Computed values

At the PET-OMAD-S (machine-learned potential) level, Ag₇Cu (space group P4/mmm) shows a shear modulus (Hill average) of 37.98 GPa, a Young's modulus (Hill average) of 102.9 GPa, an elastic constant C11 of 174.7 GPa, an elastic constant C12 of 71.64 GPa, an elastic constant C13 of 106.2 GPa and an elastic constant C33 of 139.7 GPa.
At the PET-OMat-S (machine-learned potential) level, zinc-blende CdS (space group F4̄3m) shows a shear modulus (Hill average) of 18.31 GPa, a Young's modulus (Hill average) of 49.31 GPa, an elastic constant C11 of 67.62 GPa, an elastic constant C12 of 46.48 GPa, an elastic constant C44 of 26.45 GPa and a Poisson's ratio (Hill average) of 0.346. Measurements on CdS (hexagonal, P63mc) find a shear modulus of 15 GPa (293 K, polycrystal average from single-crystal data), a Young's modulus of 42 GPa (polycrystal, 293 K) and a Poisson's ratio of 0.38 (293 K, polycrystal average from single-crystal data).